Computed values

* bare, unpassivated (110) In0.5Ga0.5As, surface In atom (bonded to 3 As, and to Br of the adsorbate; 0.3 Å below the adsorbate-free surface's top heavy atom) beside reacted HBr (split into Br (on In) and H (on As)), surface concentration Γ = 0.69 nm⁻²: r2SCAN on r2SCAN+rVV10 geometries (remark: the alloy is an ordered stand-in; other products may be lower) ground-state partial charge on In from Bader analysis 0.92 e, Bader charge on In in the core-hole state, including the charge of the hole 1.03 e
* In-for-Ti substitution in amorphous TiSi, average over sites: r²SCAN (remark: a learned potential made the glass) atoms-in-molecules (AIM) charge on In 0.08 e, volume assigned to indium by Bader partitioning of the charge density 18.8 Å^3, magnetic moment of In 0 μ_B, minimum interatomic distance to In 2.69 Å
* amorphous InGaZnO4 surface at a coverage of 6.9 OH per nm², In atom (bonded to 3 N, and to O of the surface) of intact adsorbed In(NMe2)3, surface concentration Γ = 0.86 nm⁻²: r2SCAN on r2SCAN+rVV10 geometries (remark: one small patch, and a learned potential made the glass; the surface is metastable, as it has a lower form) ground-state partial charge on In from Bader analysis 1.64 e, Bader charge on In in the core-hole state, including the charge of the hole 2.00 e, extra electrons in the adsorbate's Bader volumes with the core hole relative to the ground state (overestimate of charge transfer) 0.23
* Ta4N5 (I4/m, No. 87), In_Ta center: r²SCAN partial charge on indium from Bader analysis 1.77 e, local magnetic moment on In 0 μ_B, trace of the relaxation volume tensor 5.7 Å^3, nearest In–N separation 2.18 Å